First-principles data

* orthorhombic Ti₄CN₃ (space group Cmmm): DFT (r2SCAN) mean density of states in a window of roughly ±0.2 eV centred on EF 0.357 states/eV per atom
* rhombohedral Ti₃Nb₂N₅ (space group R3̄m), at the lattice parameters of Hf₃Nb₂N₅: r2SCAN+rVV10 mean density of states in a window of roughly ±0.2 eV centred on EF 0.468 states/eV per atom
* hexagonal TlBi₂ (space group P6/mmm): PBE+SOC mean density of states in a window of roughly ±0.2 eV centred on EF 0.493 states/eV per atom
* monoclinic WTi₂ZrN₄ (space group P2/m): PW91 mean density of states in a window of roughly ±0.2 eV centred on EF 0.423 states/eV per atom
* rhombohedral Co₅Mo₃ (space group R32), at the lattice parameters of W₅Mo₃: DFT (PBEsol) (remark: doubtful) mean density of states in a window of roughly ±0.2 eV centred on EF 1.248 states/eV per atom
* tetragonal MnCuZn₂ (space group P4/mmm): DFT (LDA) mean density of states in a window of roughly ±0.2 eV centred on EF 0.530 states/eV per atom, average vF 4.722 10⁵ m/s, spin polarisation in the vicinity of the Fermi level -2.96 %, largest atomic spin magnetic moment 2.300 μ_B
* cubic TiGa₃ (space group Pm3̄m), at the lattice parameters of ScGa₃: SCAN mean density of states in a window of roughly ±0.2 eV centred on EF 0.569 states/eV per atom, average vF 5.609 10⁵ m/s
* tetragonal BaCaRuO₄ (space group I4mm), -3% isotropic strain within the (001) plane: DFT (PBE) mean density of states in a window of roughly ±0.2 eV centred on EF 0.422 states/eV per atom
* MoAg (space group Cmmm), +3% uniaxial strain along [100], other dimensions held: DFT (PBE) mean density of states in a window of roughly ±0.2 eV centred on EF 0.722 states/eV per atom, average vF 5.459 10⁵ m/s
* rhombohedral ordered CuGaSe₁.₅Te₀.₅ (space group R3m): r2SCAN+D3(BJ) mean density of states in a window of roughly ±0.2 eV centred on EF 0.415 states/eV per atom
* full-Heusler MnPd₂Ge, +3% isotropic strain within the (001) plane: DFT (PBEsol) mean density of states in a window of roughly ±0.2 eV centred on EF 0.594 states/eV per atom, average vF 4.723 10⁵ m/s, spin polarisation in the vicinity of the Fermi level -19.39 %, largest atomic spin magnetic moment 3.732 μ_B, elastic strain energy 1.758 meV/atom, mean in-plane stress (negative in compression) 0.625 GPa
* rhombohedral Ti₂CN (space group R3̄m), at p = 10 GPa: rev-vdW-DF2 mean density of states in a window of roughly ±0.2 eV centred on EF 0.319 states/eV per atom, average vF 6.193 10⁵ m/s
* cubic Li₃Cu (space group Pm3̄m), at the lattice parameters of Au₃Cu: DFT (r2SCAN) mean density of states in a window of roughly ±0.2 eV centred on EF 0.356 states/eV per atom, average vF 6.747 10⁵ m/s
* NbC (space group P-6m2), on the lattice of NbN: DFT (r2SCAN) mean density of states in a window of roughly ±0.2 eV centred on EF 0.691 states/eV per atom
* rhombohedral ordered Sn₀.₂₅Si₀.₇₅ (space group R3̄m): PBEsol+SOC mean density of states in a window of roughly ±0.2 eV centred on EF 0.516 states/eV per atom, average vF 7.925 10⁵ m/s
* orthorhombic Ta₂IrCo₅ (space group Amm2): WC mean density of states in a window of roughly ±0.2 eV centred on EF 0.855 states/eV per atom
* tetragonal TiRu₂Ir (space group P4/mmm): WC mean density of states in a window of roughly ±0.2 eV centred on EF 1.109 states/eV per atom, average vF 3.446 10⁵ m/s
* trigonal InGa₂Bi₃ (space group P3m1), +0.8% isotropic strain within the (0001) plane: PBEsol+D3 mean density of states in a window of roughly ±0.2 eV centred on EF 0.112 states/eV per atom
* AlB2-type hafnium diboride: DFT (r2SCAN) mean density of states in a window of roughly ±0.2 eV centred on EF 0.091 states/eV per atom
* WTi3CN3 (space group P3m1), +1% uniaxial strain along [11-20]: DFT (PBE) mean density of states in a window of roughly ±0.2 eV centred on EF 0.671 states/eV per atom, elastic strain energy 1.408 meV/atom, σ (uniaxial, tension positive) 4.382 GPa
* cubic TiMo₇ (space group Im3̄m): DFT (PBEsol) mean density of states in a window of roughly ±0.2 eV centred on EF 0.538 states/eV per atom
* rhombohedral ordered Ta₀.₄Nb₀.₆P (space group R3̄m): LAK mean density of states in a window of roughly ±0.2 eV centred on EF 0.621 states/eV per atom
* hexagonal Sn₂SiC (space group P6̄m2): DFT (LDA) mean density of states in a window of roughly ±0.2 eV centred on EF 0.400 states/eV per atom, average vF 3.770 10⁵ m/s
* cubic OsNi₂Si (space group Fm3̄m): DFT (PBE) mean density of states in a window of roughly ±0.2 eV centred on EF 1.042 states/eV per atom, average vF 2.089 10⁵ m/s